We ran CCSD(T) with measured sublimation enthalpies on the reaction Ru(acac)2(CO)2(g) + 5 H2(g) → Ru(s) + 6 CO(g) + 6 CH4(g) (acac: acetylacetonate) and found that its enthalpy of reaction at 298 K is -0.41 eV.
When an O atom (in a molecule with no bond to the surface; bonded to C and Si) of intact adsorbed SiPh(OMe)3 on a-SiO₂ with OH coverage of 4.1 nm⁻² (coverage 0.69 × 10¹⁴ cm⁻²) is calculated with r²SCAN ΔSCF on r²SCAN+rVV10 geometries (remark: its lab check passed, but had no case like this; one small patch, and a learned potential made the glass; the surface is metastable, as it has a lower form), the O 1s core-level binding energy (CLBE, from the surface's pre-adsorption vacuum level, aligned to one measured peak) is 538.00 eV, the oxygen 1s core-electron binding energy shift (ΔCEBE) from the same level in the substrate is -0.21 eV, the O 1s CLS in the initial-state approximation, relative to the substrate peak is -0.34 eV and the relaxation contribution to the O 1s chemical shift with respect to the substrate peak is 0.13 eV.
We ran detailed balance with unit sticking on rev-vdW-DF2 on SiI₄ on Ni/Si-terminated NiSi(111) (remark: this method missed its lab check on binding energies; some starts fell apart, so it may be short-lived) and found that its log₁₀ of the desorption rate coefficient in s⁻¹ at 200 °C is 9.1, its log₁₀ of the desorption rate coefficient in s⁻¹ at 300 °C is 10.4 and its log₁₀ of the desorption rate coefficient in s⁻¹ at 400 °C is 11.3.
When an O atom (bonded to 2 Ga and 1 Zn; 2.90 Å from the defect) at interstitial H (charge +1; as a hydroxyl; nearest metals Ga at 2.4 Å, Ga at 2.6 Å, In at 2.6 Å, Ga at 2.8 Å and Ga at 2.9 Å) in amorphous mixed oxide of indium, gallium and zinc in the atomic proportions 1:4:1 is calculated with DFT (r2SCAN) (remark: not checked against measurements; a learned potential made the glass; includes a lasting rearrangement of the glass; without the cell's charged background, about 0.2 eV higher per unit of positive charge; with the core hole its sign may differ), the initial-state O 1s core-level shift (CLS) from the mean O binding energy in the defect-free film is 0.31 eV and the O 1s BE shift (initial state only, same atom, defective minus pristine) is 0.03 eV.
We ran B2GP-PLYP-D3(BJ)//ωB97X-D3(BJ) on the reaction Ru(NH₂)₂(g) + e⁻ → Ru(NH₂)⁺(g) + NH₂(g) + 2e⁻ (remark: not checked against measurements; a ground state's spin is unsure) and found that its thermodynamic energy threshold E_thr at 0 K is 10.42 eV.
When an O atom (neighbours In at 2.07 Å (which has 5 O), In at 2.08 Å (6 O), In at 2.09 Å (5 O)) in amorphous In2O3 (defect-free, quenched sample 2, 1 eV broadening, energy scale calibrated to ZnO's measured peak) is calculated with LAK with a full core hole on r²SCAN geometries (remark: such values missed their lab check; a learned potential made the glass), the X-ray absorption onset E_onset at the O K edge (0.25 Mb criterion) is 531.41 eV, the O K-edge XAS centroid (528–548 eV) is 538.45 eV, the O K-edge XAS peak position (1st of 2 peaks) is 533.0 eV and the O K-edge NEXAFS peak energy (2nd peak out of 2) is 538.4 eV.
When cleavage fracture along a (110) sheet of H_i defects in InP in F4̄3m (8.11 H/nm² (2 per primitive 2D cell) in the cleavage plane, charge-neutral cell, interlayer spacing of 2.09 Å at the cut, both faces terminated by In and P) is calculated with DFT (r2SCAN) (remark: the guests' form in the crystal is probably only metastable), the cohesive stress at a rigid separation of 0.25 Å is 10.0 GPa, the cohesive stress at a rigid separation of 0.45 Å is 13.2 GPa, the cohesive stress at a rigid separation of 0.65 Å is 13.9 GPa, the cohesive stress at a rigid separation of 0.9 Å is 12.8 GPa, the cohesive stress at a rigid separation of 1.4 Å is 8.39 GPa and the cohesive stress at a rigid separation of 2.2 Å is 3.00 GPa.
We ran r²SCAN-D4//ωB97X-D3(BJ) on the gas-phase dissociative ionization e⁻ + PdCpF → PdF + Cp⁺ + 2 e⁻ (remark: not checked against measurements; a ground state's spin is unsure) and found that its thermodynamic energy threshold E_thr at 0 K is 10.82 eV.
When non-polar orthorhombic Hf₀.₅Zr₀.₅O₂ (space group Pbcn) doped with 6.25 cat.% Ti (polar-phase (001) in-plane lattice, ε∥ = 0%, this phase in its lowest-energy epitaxial orientation, single quasirandom Hf₁₅Zr₁₅Ti₂O₆₄ supercell) is calculated with HSE06 on r²SCAN+rVV10 geometries (remark: not checked against measurements), the energy above the polar Pca2_1 film is 14.8 meV per formula unit.
When the gas-phase reaction AlEt2Cl + H2O → AlEtCl(OH) + C2H6 is calculated with transition-state theory on r²SCAN-D4//PBE0-D3(BJ) (remark: not checked against measurements; the reactants first form a complex; the barrier from the reactants' complex may be much higher), the log10 of the pseudo-first-order rate constant in s⁻¹ at 100 Pa of co-reactant and 200 °C is 5.6, the log10 of the pseudo-first-order rate constant in s⁻¹ at 100 Pa of co-reactant and 300 °C is 5.0 and the log10 of the pseudo-first-order rate constant in s⁻¹ at 100 Pa of co-reactant and 400 °C is 4.7.
When a Zn atom (bonded to 4 O; 2.45 Å from the defect) at an O vacancy holding two H (charge +2; as one H on metal and a hydroxyl; the missing O was bonded to 2 In and 1 Zn; nearest metals In at 2.1 Å, In at 2.1 Å, Zn at 2.6 Å, Zn at 3.6 Å and Zn at 3.6 Å) in low-density amorphous InGaZnO₄ (5.53 g/cm³) is calculated with HSE06 on r²SCAN geometries (remark: such values missed their lab check; a learned potential made the glass; the sign means little, as η is near 1), the ⁶⁷Zn quadrupole coupling C_Q (eQV_zz/h) is -21.0 MHz.
We ran r²SCAN+rVV10 on a full inhibitor layer of hexanethiol (bound by HexSH → C6H13* + S* + ½ H2) on bare Mo(110) (1.54 nm² cell, 2.6 molecules per nm²) (remark: the first product reacted further; this form may be reached only by further steps) and found that its vacuum level relative to the Fermi level, E_vac − EF is 3.59 eV.